DFT results

When VNiP (vanadium nickel phosphide) in P-62m is calculated with r2SCAN, the orbital-resolved DOS at E<sub>F</sub> for V 3d (eV⁻¹ per V atom) is 1.44, the orbital-resolved DOS at E<sub>F</sub> for Ni 3d (eV⁻¹ per Ni atom) is 0.49 and the orbital-resolved DOS at E<sub>F</sub> for P 3p (eV⁻¹ per P atom) is 0.15.
We ran r2SCAN on LaCrO3 in Pm-3m, No. 221 and found that its antiferromagnetic transition temperature is 367 K, its mean-field estimate of the ordering temperature is 520 K, its Weiss temperature θ<sub>W</sub> is -589 K, its magnon bandwidth is 92 meV and its maximum magnon velocity v<sub>max</sub> is 31 km/s. Measurements on LaCrO3 (Pnma) find a Néel temperature of 282 K (Cr sublattice ordering). Measurements on LaCrO3 (perovskite, Pnma) find a Curie-Weiss temperature of -576 K.